First-principles data

Formula  System  Method  Remark  Gibbs free energy of the product complex relative to the separated reactants at 25 °C [kJ mol⁻¹]
aqueous hydrolysis of the Si-O bond joining SiF3 and OSi(CH3)3 in a silylated-oxide or low-k-film cluster model, with water as the only reagent  microsolvated by 3 additional waters, in pure water, associative channel  LC-ωPBE-D3(BJ)/SMD//B3LYP-D4  this method missed its lab check  22.5
Ta–O bond cleavage in TaO(OH)2-OTaO(OH)2 (a cluster model of Ta2O5) by H2PO4⁻ in aqueous solution  1 M etchant, 3 more waters treated explicitly, bond from the metal to the incoming group forms first  PBE0-D3(BJ)/SMD//B3LYP-D4  this method missed its lab check; includes the metal's uptake of water; the metal may hold too few waters; forms with a further bridge, which can be much lower, were left out  -65.2